When SnSi2 (P1) (on the lattice of GeSi2) is calculated with DFT-PBE, the average DOS within approximately ±0.4 eV of the Fermi level is 0.085 states/eV per atom.
We ran PET-OMAD-S (machine-learned potential) on Ge₂SiZr (P3m1) and found that its average volume per atom is 23.9 A^3/atom.
We ran PET-OMat-S (machine-learned potential) on MoTa (R3̄m) and found that its average volume per atom is 16.9 A^3/atom.
We ran DFT-PBEsol on H12CrN4Cl2I (C2/m) (remark: doubtful) and found that its hole effective mass (harmonic mean over directions) is 3.904 m_0.